Ge-O scission by HF (aqueous, Ge cluster model Ge(GeH3)3-OH), extra explicit H2O: 3, etchant: 1 mol/L, pathway: direct, no adduct
functional: ωB97M-V/SMD//B3LYP-D4
remark: this method missed its lab check
Δ‡G at 25 °C (greatest increase from the reactants or any preceding local minimum): 74.5 kJ/mol
per-bond log10 TST rate (rate in s⁻¹) for 1 M etchant at T = 25 °C: -0.3
Eyring log(k_2/M⁻¹ s⁻¹) per bond at 25 °C and infinite dilution: -0.3

gas-phase dissociative ionization e⁻ + In(iPr-fmd)2 → In(iPr-fmd) + iPr-fmd⁺ (rearranged) + 2 e⁻, iPr-fmd: N,N'-diisopropylformamidinato
functional: ωB97M-V//ωB97X-D3(BJ)
remark: not checked against measurements
thermodynamic threshold energy at 0 K: 7.18 eV